Computed values

| Crystal | Symmetry | Case | Theory | Remark | Result |
|---|---|---|---|---|---|
| wurtzite gallium mononitride | - | gallium on the nitrogen site (Ga_N), charge +3, spin 1/2, about Cs symmetry, nucleus: Ga with 4 N at 1.92 to 1.96 Å, 4.63 Å from the atom with the most spin, mean of 2 alike | PBEsol on HSE06 geometries | this charge is never the stable one; the sign means little, as η is near 1 | quadrupole coupling eQVzz/h of ⁶⁹Ga 12.1 MHz |
| beta-Ga2O3 | C2/m | Ti on Ga's site next to a vacancy of Ga, charge 0, spin 1, on the Ga site with 4 O at a mean 1.84 Å and the Ga site with 4 O at a mean 1.84 Å, about C2h symmetry, nucleus: Ga with 4 O at 1.83 to 1.88 Å, 3.25 Å from the atom with the most spin, mean of 4 alike | HSE06 hybrid DFT | - | quadrupole coupling eQVzz/h of ⁶⁹Ga 14.9 MHz; field-gradient asymmetry η 0.52; net spin on the atom (in its Voronoi cell) -0.001 electrons |